DFT results

GGA-PBEsol run on CdInGaSe4 in I-4, No. 82 finished: transverse speed of sound in a polycrystal = 1.837 km/s, elastic Debye temperature = 204.2 K
GGA-PBEsol run on TiCrC2 in R-3m, No. 166, (11-20) surface plane, 4.4 Å film finished: surface energy = 3.3 J/m²
GGA-PBEsol run on PdNiSi in P3m1, No. 156 finished: volume = 13 Å³ per atom
DFT-LDA run on AlB2, (11-20)-oriented slab, about 8 Å thick, with W for the outermost Al finished: density of states within about 0.2 eV of the Fermi level = 0.244 states/eV per atom
GGA-PBE run on beta-SiC (remark: doubtful: it includes the strain energy of another functional's geometry) finished: energy of mixing from C and Si in the Fd-3m structure = -186.1 meV/atom
HSE run on TiRuO4 in Cmmm, No. 65, (010) surface plane, 6.6 Å film finished: calculated band gap = 1.1 eV
GGA-PBEsol run on La2Y2ScAl3O12 in P-4 finished: mean electron effective mass = 0.71 electron masses
GGA-PBEsol run on Mn2IrGe in F-43m, No. 216, Sn on the Ge site, 1 in 8 (remark: doubtful) finished: substitution energy = 0.8 eV
PET-OMAD-S (machine-learned potential) run on Ge2SiC in P3m1, (11-20) surface, 5.4 Å film finished: surface energy = 0.9 J/m²
rev-vdW-DF2 run on YGe2SbTe5 in P3m1, No. 156 finished: lattice constant a = 4.274 Å, lattice constant c = 17.23 Å
GGA-PBEsol run on wurtzite-derived ZnSiN2, (100) surface plane, 10.5 Å film finished: electron affinity = 3.6 eV
GGA-PBEsol run on InAlPSb in Pmm2, No. 25, neutral Al antisite on the In site, 32-atom cell finished: calculated widest gap near the Fermi level = 0.269 eV, calculated gap between filled and empty levels = 0.269 eV
GGA-PBE run on PbSnSe2 in R-3m, No. 166, (11-20) surface plane, 8.7 Å film finished: electron affinity = 3.7 eV
r²SCAN+rVV10 run on YSc2InN4 in R3m, No. 160, neutral Y antisite on the Sc site (site 1 of 2), 32-atom cell finished: calculated widest gap near the Fermi level = 1.091 eV, calculated gap between filled and empty levels = 1.091 eV
PET-OMAD-S (machine-learned potential) run on Sr3Ca3Au2ZnHg in Amm2 finished: bulk modulus = 32 GPa
GGA-PBEsol run on NbAs2 in C2/m, No. 12, (100) surface plane, 12.2 Å film finished: mean distance to the nearest neighbour = 2.611 Å, distance between the film's outermost nuclei = 10.47 Å, shortest distance between two atoms = 2.535 Å